First-principles data

PBEsol run on Mo₅Pt₄ [#139] finished: c33 = 397.5 GPa, c44 = 180.1 GPa, isotropic Poisson ratio (VRH) = 0.313, polycrystalline longitudinal sound velocity = 5.408 km s⁻¹, polycrystalline transverse sound velocity = 2.820 km s⁻¹, Debye temperature derived from elastic moduli = 380.6 K